Calculated properties

According to r2SCAN meta-GGA, the point defect Asᵢ in α-trisilicon tetranitride has a Bader charge on As for defect charge state q = +3 of 1.31 e, a Bader charge on As for defect charge state q = +2 of 0.93 e, a Bader charge on As for defect charge state q = +1 of 0.41 e, a Bader charge on As for defect charge state q = 0 of -0.06 e, a Bader charge on As for defect charge state q = -1 of -0.51 e and a Bader charge on As for defect charge state q = -2 of -1.03 e.
At the r2SCAN meta-GGA level, As on Si's site in Si2ON2 [Cmc21] shows a Bader charge on As for defect charge state q = +1 of 2.59 e, a Bader charge on As for defect charge state q = -1 of 1.61 e, a Bader charge on As for defect charge state q = -3 of 0.61 e and a Bader charge on As for defect charge state q = -4 of 0.01 e.
According to r2SCAN meta-GGA, the point defect Asᵢ in polar orthorhombic hafnium(IV) oxide [No. 29] has a Bader charge on As for defect charge state q = +5 of 2.88 e, a Bader charge on As for defect charge state q = +3 of 1.88 e, a Bader charge on As for defect charge state q = +1 of 0.74 e and a Bader charge on As for defect charge state q = -1 of -0.33 e.
At the r2SCAN+rVV10 level, a neutral As atom on Si's site in H-capped 4H-SiC(0001̄) (computational cell spanning 0.98 nm^2) (remark: a state is metallic, and so sensitive to the k-mesh; charges from the smooth valence density) shows a Bader charge of the As atom (in the fourth atomic layer) of 1.36 e and a Bader charge of the As atom (in the sixth atomic layer) of 1.33 e.
At the r2SCAN meta-GGA level, the point defect As_Zr in HfZrO₄ (hafnium zirconate) [No. 65] shows a Bader charge on As for defect charge state q = +1 of 2.80 e and a Bader charge on As for defect charge state q = -1 of 1.82 e.
According to r2SCAN meta-GGA, the point defect As_O in trigonal lithium metaniobate has a Bader charge on As for defect charge state q = +3 of 0.83 e, a Bader charge on As for defect charge state q = +1 of -0.11 e and a Bader charge on As for defect charge state q = -1 of -0.94 e.
At the r2SCAN+rVV10 level, the point defect As_Se in 2H-molybdenum(IV) selenide shows a Bader charge on As for defect charge state q = -1 of -0.41 e.
According to r2SCAN+rVV10, the point defect As_Zn in ZnTe (zinc telluride) [No. 216] has a Bader charge on As for defect charge state q = +1 of 0.25 e, a Bader charge on As for defect charge state q = 0 of 0.11 e, a Bader charge on As for defect charge state q = -1 of -0.06 e and a Bader charge on As for defect charge state q = -3 of -0.47 e.
According to r2SCAN meta-GGA, the point defect Asᵢ in wurtzite zinc monoxide has a Bader charge on As for defect charge state q = +3 of 1.71 e, a Bader charge on As for defect charge state q = +1 of 0.71 e and a Bader charge on As for defect charge state q = 0 of 0.20 e.
According to r2SCAN meta-GGA, As on Pb's site in Pb2ZrTiO6 [R3m] (on the 3a site with 9 O neighbours at a mean 2.77 Å) (remark: this charge state isn't settled) has a Bader charge on As for defect charge state q = -1 of 0.70 e.
At the r2SCAN meta-GGA level, As on Cu's site in Cu2O [Pn-3m] shows a Bader charge on As for defect charge state q = +1 of 0.47 e, a Bader charge on As for defect charge state q = 0 of 0.27 e, a Bader charge on As for defect charge state q = -1 of 0.51 e and a Bader charge on As for defect charge state q = -2 of 0.38 e.
At the r2SCAN meta-GGA level, As on O's site in cubic Y2O3 [Ia-3] shows a Bader charge on As for defect charge state q = +5 of 1.60 e, a Bader charge on As for defect charge state q = +3 of 0.42 e, a Bader charge on As for defect charge state q = +1 of -0.72 e and a Bader charge on As for defect charge state q = -1 of -1.70 e.
According to r2SCAN meta-GGA, the point defect Asᵢ in zinc-blende cadmium monosulfide has a Bader charge on As for defect charge state q = +2 of 0.53 e, a Bader charge on As for defect charge state q = +1 of 0.27 e and a Bader charge on As for defect charge state q = 0 of -0.11 e.
According to r2SCAN meta-GGA, the point defect Asᵢ in LiNbO3-type lithium metatantalate has a Bader charge on As for defect charge state q = +5 of 2.85 e, a Bader charge on As for defect charge state q = -1 of -0.14 e and a Bader charge on As for defect charge state q = -3 of -1.10 e.
According to r2SCAN meta-GGA, the point defect Asᵢ in cubic diamond (carbon) has a Bader charge on As for defect charge state q = +1 of 1.83 e.
At the r2SCAN meta-GGA level, interstitial As in ZrO2 [Pca21] (remark: this charge state isn't settled) shows a Bader charge on As for defect charge state q = +5 of 2.88 e, a Bader charge on As for defect charge state q = +3 of 1.84 e and a Bader charge on As for defect charge state q = +1 of 0.78 e.
At the r2SCAN meta-GGA level, As on O's site in ceria (CeO2) [Fm-3m] (remark: this charge state isn't settled) shows a Bader charge on As for defect charge state q = -1 of -0.63 e.
At the r2SCAN meta-GGA level, the point defect As_Ca in fluorite calcium difluoride (remark: this charge state isn't settled) shows a Bader charge on As for defect charge state q = -4 of -1.31 e and a Bader charge on As for defect charge state q = -5 of -2.00 e.
According to r2SCAN+rVV10, the point defect As_Bi in tellurobismuthite (dibismuth tritelluride) has a Bader charge on As for defect charge state q = 0 of 0.21 e.
According to r2SCAN meta-GGA, the point defect Asᵢ in Al₇BN₈ [No. 8] (alloy with an ordered atomic arrangement) has a Bader charge on As for defect charge state q = -3 of -0.67 e.
At the r2SCAN meta-GGA level, As on O's site in tetragonal BaTiO3 [P4mm] (on the 1b site with 2 Ti neighbours at a mean 2.05 Å) (remark: the perfect host is probably unstable at 0 K) shows a Bader charge on As for defect charge state q = +5 of 1.51 e, a Bader charge on As for defect charge state q = +3 of 0.66 e, a Bader charge on As for defect charge state q = 0 of -0.80 e and a Bader charge on As for defect charge state q = -1 of -1.09 e.
At the r2SCAN meta-GGA level, the point defect As_O in bixbyite diindium trioxide shows a Bader charge on As for defect charge state q = +5 of 1.72 e, a Bader charge on As for defect charge state q = +4 of 1.15 e, a Bader charge on As for defect charge state q = +3 of 0.81 e and a Bader charge on As for defect charge state q = +1 of -0.18 e.
According to r2SCAN meta-GGA, As on O's site in Dy2O3 [Ia-3] has a Bader charge on As for defect charge state q = +5 of 1.62 e, a Bader charge on As for defect charge state q = +3 of 0.46 e, a Bader charge on As for defect charge state q = +1 of -0.66 e and a Bader charge on As for defect charge state q = -1 of -1.60 e.
At the r2SCAN meta-GGA level, the point defect As_F in trigonal yttrium oxide fluoride shows a Bader charge on As for defect charge state q = +4 of 1.67 e, a Bader charge on As for defect charge state q = +2 of 0.50 e, a Bader charge on As for defect charge state q = +1 of 0.00 e, a Bader charge on As for defect charge state q = 0 of -0.58 e, a Bader charge on As for defect charge state q = -1 of -1.12 e and a Bader charge on As for defect charge state q = -2 of -1.62 e.
According to r2SCAN meta-GGA, the point defect As_Sn in rutile tin(IV) oxide has a Bader charge on As for defect charge state q = +1 of 2.80 e.
According to r2SCAN meta-GGA, As on F's site in α-AlF3 [R-3c] has a Bader charge on As for defect charge state q = +4 of 2.14 e, a Bader charge on As for defect charge state q = +3 of 1.51 e, a Bader charge on As for defect charge state q = +2 of 0.73 e, a Bader charge on As for defect charge state q = +1 of 0.05 e, a Bader charge on As for defect charge state q = 0 of -0.65 e and a Bader charge on As for defect charge state q = -1 of -1.32 e.
According to r2SCAN meta-GGA, interstitial As in B-Nb2O5 [C2/c] has a Bader charge on As for defect charge state q = +5 of 2.92 e, a Bader charge on As for defect charge state q = +3 of 1.91 e and a Bader charge on As for defect charge state q = -1 of 0.42 e.
At the r2SCAN meta-GGA level, the point defect As_O in cubic scandium sesquioxide shows a Bader charge on As for defect charge state q = +5 of 1.66 e, a Bader charge on As for defect charge state q = +4 of 1.09 e, a Bader charge on As for defect charge state q = +3 of 0.58 e, a Bader charge on As for defect charge state q = +1 of -0.54 e and a Bader charge on As for defect charge state q = -1 of -1.43 e.